DFT results

When As substituting for Al in tau-MnAl (P4/mmm) (1 in 16) is calculated with hybrid DFT (HSE06) (remark: doubtful), the net spin moment of the cell is 54.5 μB.
We ran r²SCAN+D3(BJ)-ATM on Br_O (site 2 of 4) in alpha-copper(II) orthovanadate (1 in 16) and found that its net spin moment of the cell is 5 μB and its largest spin moment on one atom is 0.670 μB.
When neutral V_F (site 3 of 3) in magnesium silver fluoride Mg2AgF5 (Cmcm, #63) (48-atom cell) is calculated with DFT (r2SCAN), the net spin moment of the cell is 1 μB and the largest spin moment on one atom is 0.099 μB.
We ran DFT (r2SCAN) on Ag_Si in eulytine (bismuth orthosilicate) (1 in 6) and found that its net spin moment of the cell is 1 μB and its largest spin moment on one atom is 0.080 μB.
When Sn_In in indium gallium sulfide InGa5S6 (P3m1, #156) (1 in 4) is calculated with r²SCAN+rVV10 (remark: doubtful), the net spin moment of the cell is 0.333 μB and the largest spin moment on one atom is 0.054 μB.
When Ti_La (site 2 of 2) in lanthanum yttrium scandium oxide La2YScO6 (R3, #146) (1 in 6) is calculated with PBEsol+SOC, the net spin moment of the cell is 0.996 μB, the largest spin moment on one atom is 0.722 μB and the largest orbital moment on one atom, in size is 0.001 μB.
When neutral H_i in cesium lithium cadmium oxide CsLiCdO2 (C2/m, #12) (30-atom cell) is calculated with hybrid DFT (HSE06) (remark: doubtful), the net spin moment of the cell is 0.000 μB and the largest spin moment on one atom is 0.000 μB.
We ran optB88-vdW on Pb_In (next to 1 In and 3 S) in ordered In0.75Ga0.25Se0.25S0.75 (Pm, #6) (1 in 12) and found that its net spin moment of the cell is 0.961 μB and its largest spin moment on one atom is 0.179 μB.
When Cd_Hf in cotunnite hafnium(IV) oxide (1 in 8) is calculated with DFT (LDA), the net spin moment of the cell is 1.996 μB and the largest spin moment on one atom is 0.299 μB.
When Mo_Fe (site 1 of 2) in CaTi2O4-type triiron tetraoxide (1 in 18) is calculated with hybrid DFT (HSE06) (remark: not the ground state; doubtful), the net spin moment of the cell is 76 μB and the largest spin moment on one atom is 4.144 μB.
We ran r²SCAN+rVV10 on Os_Fe (next to 3 Co, 7 Fe and 4 Ga) in Fe4CoGa2 intermetallic (R-3m, #166) (1 in 16) (remark: doubtful) and found that its net spin moment of the cell is 44.06 μB.
We ran DFT (r2SCAN) on Bi_C in AgNCO (P21/m, #11) (1 in 8) and found that its net spin moment of the cell is 1 μB and its largest spin moment on one atom is 0.642 μB.